## M'-yttrium orthotantalate (space group No. 13)
r²SCAN results
average Y-site bond length (8 nearest neighbors): 2.372 Å

## fergusonite yttrium orthoniobate (space group No. 15)
r²SCAN results
average Y-site bond length (8 nearest neighbors): 2.359 Å

## LiY2RuO6 (space group No. 14)
HSE06 results
remark: not the ground state
average Y-site bond length (8 nearest neighbors): 2.414 Å

## Y2AgF8 (space group No. 12)
r²SCAN results
average Y-site bond length (8 nearest neighbors): 2.282 Å

## SrYO4 (space group No. 8)
PBEsol results
average Y-site bond length (8 nearest neighbors): 2.429 Å